Calculated properties

Formula  Symmetry  Functional  Remark  Result
Li3Ni4SbO8 (100)  C2/m, no. 12  r2SCAN  may be polar  surface formation energy 1.14 J m⁻²
Hf3NbCo8  R3m, no. 160  r2SCAN  -  calculated bandgap 0.00 eV